optB88-vdW gives InAl2N3 (#119) (-4.5% biaxial strain in (001), no Poisson relaxation) an energy relative to the unstrained cell of 64.62 meV/atom and a mean in-plane stress, positive in tension of -20.53 GPa.